DFT results

P on C's site with added H near the SiO₂/4H-SiC(112̄0) interface, 2.1 Å into the 4H-SiC from interface 1
functional: HSE06 hybrid DFT
remark: one site in one model; not checked against measurements
energy gained by moving H from an interstitial site 6.8 Å into 4H-SiC to the bound site, E_F at the gap centre of 4H-SiC: 2.42 eV
H trapping energy relative to the H interstitial 6.8 Å into 4H-SiC (positive = bound), E_F = E_C of 4H-SiC: 0.53 eV